Q: What does PBEsol on r2SCAN geometries give for an added Zr atom in a-Ta$_{40}$W$_{35}$Si$_{25}$ (relaxed from the largest voids, mean over sites) (remark: the same calculation in r2SCAN missed its lab check; a learned potential made the glass; some hops don't start from their lowest state; other atoms move most in some hops; the glass settled further at some sites; single hops understate the barrier to diffusion)?
A: The minimum single-hop barrier is 1.92 eV and the solution energy at the saddle point of the lowest-barrier hop, relative to bulk Zr is 3.12 eV.

Task: estimate the PBEsol on r2SCAN geometries result for an added Ga atom in a-Ni$_{55}$W$_{45}$ (relaxed from the largest voids, mean over sites) (remark: the same calculation in r2SCAN missed its lab check; a learned potential made the glass; other atoms move most in some hops; single hops understate the barrier to diffusion).
Answer: minimum single-hop barrier 2.29 eV

Q: What does RPBE on r2SCAN geometries give for an extra P atom in amorphous Ru50Zr50 (relaxed from the largest voids, mean over sites) (remark: the same calculation in r2SCAN missed its lab check; a learned potential made the glass; single hops understate the barrier to diffusion)?
A: The minimum single-hop barrier is 0.67 eV.

Q: What does PBEsol on r2SCAN geometries give for an extra Re atom in amorphous Ru72B28 (relaxed from the largest voids, mean over sites) (remark: the same calculation in r2SCAN missed its lab check; a learned potential made the glass; single hops understate the barrier to diffusion)?
A: The minimum single-hop barrier is 1.89 eV.

Task: estimate the PBEsol on r2SCAN geometries result for an added In atom in a-TaC (relaxed from the largest voids, mean over sites) (remark: the same calculation in r2SCAN missed its lab check; a learned potential made the glass; the glass settled further at some sites; other atoms move most in some hops; some hops don't start from their lowest state; single hops understate the barrier to diffusion).
Answer: minimum single-hop barrier 1.70 eV and solution energy at the saddle point of the lowest-barrier hop, relative to bulk In 2.42 eV

Q: What does r2SCAN give for an extra Li atom in amorphous Ta40W35Si25 (relaxed from the largest voids, mean over sites) (remark: this method missed its lab check; a learned potential made the glass; other atoms move most in some hops; the glass settled further at some sites; single hops understate the barrier to diffusion)?
A: The minimum single-hop barrier is 1.12 eV and the solution energy at the saddle point of the lowest-barrier hop, relative to bulk Li is 1.98 eV.

Task: estimate the PBEsol on r2SCAN geometries result for an extra Pd atom in amorphous Ta50C25N25 (relaxed from the largest voids, mean over sites) (remark: the same calculation in r2SCAN missed its lab check; a learned potential made the glass; the glass settled further at some sites; single hops understate the barrier to diffusion).
Answer: minimum single-hop barrier 1.72 eV and solution energy at the saddle point of the lowest-barrier hop, relative to bulk Pd 1.89 eV

Q: What does RPBE on r2SCAN geometries give for an added Zn atom in a-Ta$_{50}$N$_{32}$O$_{18}$ (relaxed from the largest voids, mean over sites) (remark: the same calculation in r2SCAN missed its lab check; a learned potential made the glass; the glass settled further at some sites; single hops understate the barrier to diffusion)?
A: The minimum single-hop barrier is 0.85 eV and the solution energy at the saddle point of the lowest-barrier hop, relative to bulk Zn is 2.13 eV.

Q: What does PBEsol on r2SCAN geometries give for an added Re atom in a-TiSi (relaxed from the largest voids, mean over sites) (remark: the same calculation in r2SCAN missed its lab check; a learned potential made the glass; single hops understate the barrier to diffusion)?
A: The minimum single-hop barrier is 1.43 eV and the solution energy at the saddle point of the lowest-barrier hop, relative to bulk Re is 1.53 eV.

Task: estimate the RPBE on r2SCAN geometries result for an extra Nb atom in amorphous Ru72B28 (relaxed from the largest voids, mean over sites) (remark: the same calculation in r2SCAN missed its lab check; a learned potential made the glass; other atoms move most in some hops; single hops understate the barrier to diffusion).
Answer: minimum single-hop barrier 2.29 eV

Task: estimate the r2SCAN result for an extra Sb atom in amorphous Ta50Si20N30 (relaxed from the largest voids, mean over sites) (remark: this method missed its lab check; a learned potential made the glass; other atoms move most in some hops; single hops understate the barrier to diffusion).
Answer: minimum single-hop barrier 1.94 eV

Q: What does PBEsol on r2SCAN geometries give for an added Au atom in a-ZrB$_{2}$ (relaxed from the largest voids, mean over sites) (remark: the same calculation in r2SCAN missed its lab check; a learned potential made the glass; some hops end in hardly any well; single hops understate the barrier to diffusion)?
A: The minimum single-hop barrier is 2.30 eV and the solution energy at the saddle point of the lowest-barrier hop, relative to bulk Au is 3.01 eV.

Task: estimate the r2SCAN result for an added Bi atom in a-TiN (relaxed from the largest voids, mean over sites) (remark: this method missed its lab check; a learned potential made the glass; other atoms move most in some hops; single hops understate the barrier to diffusion).
Answer: minimum single-hop barrier 2.29 eV and solution energy at the saddle point of the lowest-barrier hop, relative to bulk Bi 4.53 eV

Q: What does PBEsol on r2SCAN geometries give for an added Zr atom in a-Hf$_{41}$Si$_{11}$N$_{48}$ (relaxed from the largest voids, mean over sites) (remark: the same calculation in r2SCAN missed its lab check; a learned potential made the glass; some hops end in hardly any well; single hops understate the barrier to diffusion)?
A: The minimum single-hop barrier is 1.31 eV and the solution energy at the saddle point of the lowest-barrier hop, relative to bulk Zr is 0.78 eV.

Q: What does RPBE on r2SCAN geometries give for an extra Pd atom in amorphous MoN (relaxed from the largest voids, mean over sites) (remark: the same calculation in r2SCAN missed its lab check; a learned potential made the glass; some hops end in hardly any well; the glass settled further at some sites; single hops understate the barrier to diffusion)?
A: The minimum single-hop barrier is 1.09 eV.

Q: What does RPBE on r2SCAN geometries give for an added Mg atom in a-Ru$_{50}$Zr$_{50}$ (relaxed from the largest voids, mean over sites) (remark: the same calculation in r2SCAN missed its lab check; a learned potential made the glass; some hops end in hardly any well; single hops understate the barrier to diffusion)?
A: The minimum single-hop barrier is 1.18 eV.

Task: estimate the PBEsol on r2SCAN geometries result for an added Re atom in a-W$_{4}$N (relaxed from the largest voids, mean over sites) (remark: the same calculation in r2SCAN missed its lab check; a learned potential made the glass; single hops understate the barrier to diffusion).
Answer: minimum single-hop barrier 1.78 eV and solution energy at the saddle point of the lowest-barrier hop, relative to bulk Re 2.94 eV

Q: What does r2SCAN give for an extra Ga atom in amorphous NbN (relaxed from the largest voids, mean over sites) (remark: this method missed its lab check; a learned potential made the glass; other atoms move most in some hops; single hops understate the barrier to diffusion)?
A: The minimum single-hop barrier is 2.09 eV.

Task: estimate the r2SCAN result for an added Nb atom in a-NbN (relaxed from the largest voids, mean over sites) (remark: this method missed its lab check; a learned potential made the glass; the glass settled further at some sites; other atoms move most in some hops; single hops understate the barrier to diffusion).
Answer: minimum single-hop barrier 2.14 eV

Q: What does PBEsol on r2SCAN geometries give for an added K atom in a-TiB$_{2}$ (relaxed from the largest voids, mean over sites) (remark: the same calculation in r2SCAN missed its lab check; a learned potential made the glass; single hops understate the barrier to diffusion)?
A: The minimum single-hop barrier is 3.79 eV and the solution energy at the saddle point of the lowest-barrier hop, relative to bulk K is 7.76 eV.

Q: What does r2SCAN give for an extra La atom in amorphous W4N (relaxed from the largest voids, mean over sites) (remark: this method missed its lab check; a learned potential made the glass; other atoms move most in some hops; single hops understate the barrier to diffusion)?
A: The minimum single-hop barrier is 2.92 eV and the solution energy at the saddle point of the lowest-barrier hop, relative to bulk La is 5.70 eV.

Q: What does RPBE on r2SCAN geometries give for an added Ta atom in a-ZrB$_{2}$ (relaxed from the largest voids, mean over sites) (remark: the same calculation in r2SCAN missed its lab check; a learned potential made the glass; other atoms move most in some hops; single hops understate the barrier to diffusion)?
A: The minimum single-hop barrier is 2.55 eV and the solution energy at the saddle point of the lowest-barrier hop, relative to bulk Ta is 2.93 eV.

Task: estimate the r2SCAN result for an added W atom in a-Cu$_{50}$Zr$_{50}$ (relaxed from the largest voids, mean over sites) (remark: this method missed its lab check; a learned potential made the glass; other atoms move most in some hops; single hops understate the barrier to diffusion).
Answer: minimum single-hop barrier 0.91 eV

Q: What does r2SCAN give for an added Sb atom in a-TiB$_{2}$ (relaxed from the largest voids, mean over sites) (remark: this method missed its lab check; a learned potential made the glass; the glass settled further at some sites; other atoms move most in some hops; single hops understate the barrier to diffusion)?
A: The minimum single-hop barrier is 3.41 eV.